Task: estimate the r2SCAN result for BaCeK2O4 [P2/m, No. 10].
Answer: calculated direct band gap 2.42 eV

Q: What does r2SCAN+rVV10 give for PdAu2F8 [C2/m]?
A: The mh* at 2° from [10−1] is 0.65 mₑ, the effective mass of holes in the b direction is 9.1 mₑ and the hole effective mass at 24° from the normal to the ab plane is 9.4 mₑ.

Q: What does r2SCAN give for MgSn3Y [Pbcm, No. 57]?
A: The atomic volume is 25.4 Å³/atom.

Q: What does r2SCAN+U+rVV10 give for Fe5(TeO3)6Cl2 [P1]?
A: The B/G is 1.64, the longitudinal acoustic velocity is 4.70 km/s, the sound velocity vT (shear mode) is 2.73 km/s, the average sound speed v_avg is 3.03 km/s, the Debye temperature TD is 374 K and the minimum lattice thermal conductivity is 0.97 W/(m K).

Q: What does r2SCAN give for AlGePt4Sc2 [Amm2, No. 38]?
A: The dNN(Pt–Ge) is 2.52 angstrom, the dNN(Pt–Al) is 2.53 angstrom, the dNN(Sc–Al) is 2.88 angstrom and the dNN(Sc–Pt) is 2.88 angstrom.

Q: What does r2SCAN+rVV10 give for Ba2HfS5Zn [Cmc21, No. 36]?
A: The CBM effective mass is 0.53 mₑ.

Q: What does r2SCAN give for YTaO4 (yttrium tantalate) [P21/c, No. 14]?
A: The single-crystal elastic constant C11 is 217 GPa, the single-crystal elastic constant C12 is 85.5 GPa, the single-crystal elastic constant C13 is 89.8 GPa, the single-crystal elastic constant C22 is 307 GPa, the single-crystal elastic constant C23 is 110 GPa and the single-crystal elastic constant C33 is 317 GPa.

Task: estimate the r2SCAN + SOC result for BaSnTe2 [P21/c, No. 14].
Answer: SOC-corrected r2SCAN band gap 1.56 eV